Computed values

formula  symmetry  system  method  remark  result
isolated Pt adatom on clean β-Mo2N(001)  -  no chemical reaction with the support  r²SCAN+rVV10  this method missed its lab check; the slab's magnetism may be an artefact  binding energy against the free atom (positive if bound) 6.12 eV
amorphous Ga2O3  -  O atom (bonded to 2 Ga; 2.92 Å from the defect) at an O vacancy holding one H (charge +1; as H on metal; the missing O was bonded to 3 Ga; nearest metals Ga at 1.9 Å, Ga at 2.2 Å, Ga at 2.3 Å, Ga at 3.3 Å and Ga at 3.7 Å)  r2SCAN  not checked against measurements; a learned potential made the glass; without the cell's charged background, about 0.2 eV higher per unit of positive charge; with the core hole its sign may differ  initial-state O 1s binding-energy shift (relative to its element's mean in the defect-free film) -0.40 eV; initial-state O 1s binding-energy shift (relative to the same atom without the defect) 0.13 eV
monoclinic HfO2  P21/c  C on O's site next to Zr on Hf's site, charge -2, on the O site with 4 Hf at 2.14 to 2.25 Å, atom: C with 1 Zr at 2.10 Å, 3 Hf at 2.10 to 2.16 Å and 3 O at 2.64 to 2.73 Å, part of the defect  r²SCAN ΔSCF  such values missed their lab check; less sure, as charge may have moved towards the hole  core-level C 1s binding-energy shift (relative to interstitial C at charge +4) -12.34 eV; final-state (screening) part of the C 1s shift (relative to interstitial C at charge +4) -1.54 eV
TiN(100) (clean surface)  -  reaction [C2H3O2]* + HfCl4 → Cl* + [C2H3O2]HfCl3* at a full inhibitor layer of acetic acid (bound by AcOH → C2H3O2* + ½ H2; 5.6 per nm²), 1.78 nm² periodic slab, gas held at 10 Pa  transition-state theory on r²SCAN+rVV10  not checked against measurements; from a constrained structure, not a true saddle; in the adsorbed product the ligand only bridges to the surface; other bonds change too; with estimated vibrations  log10 of the net rate per site in s⁻¹, ignoring competing reactions (150 °C) -11.5; log10 of the net rate per site in s⁻¹, ignoring competing reactions (250 °C) -9.5; log10 of the net rate per site in s⁻¹, ignoring competing reactions (350 °C) -8.2
the gas-phase dissociative ionization e⁻ + tBuCHO → (CH3)3CCO⁺ + H + 2 e⁻  -  parent molecule: 2,2-dimethylpropanal  r²SCAN-D4//ωB97X-D3(BJ)  -  thermochemical threshold energy at 0 K 10.13 eV
bare RuO2(110)  -  etch step HF(g) → F (on 1 Ru) + H (on 1 O) (HF splitting its H-F bond, starting over Ru and O), 1.18 nm² cell  RPBE//r²SCAN+rVV10  not checked against measurements; its electronic state is in doubt; r2SCAN+rVV10's magnetism here may be an artefact  reaction energy (from the separated reactants to the product) -1.07 eV
tetragonal lead titanate  -  Ru(i) defect, under the most favourable growth conditions for the dopant, Δμ_Ru = 0 eV relative to the elemental phase  r²SCAN with HSE06 band edges  a lower state may be missing; not checked against measurements  formation energy with Fermi level at valence band top (charge +3) -0.79 eV; formation energy with Fermi level at valence band top (charge +2) 0.15 eV; formation energy with Fermi level at valence band top (charge +1) 1.41 eV; formation energy with Fermi level at valence band top (charge 0) 2.98 eV; formation energy with Fermi level in mid gap 2.94 eV
Co1 Si2 Y1  Cmcm  r2SCAN-relaxed structure, c < a < b  PBEsol  -  ballistic conductance per area (across the (001) plane) 0.762 ×10¹⁵ S/m²; ballistic conductance per area (across the (100) plane) 0.629 ×10¹⁵ S/m²; ballistic conductance per area (across the (010) plane) 0.326 ×10¹⁵ S/m²; ballistic conductance per area (across the (110) plane) 0.618 ×10¹⁵ S/m²; ballistic conductance per area (across the (101) plane) 0.705 ×10¹⁵ S/m²; ballistic conductance per area (across the (011) plane) 0.747 ×10¹⁵ S/m²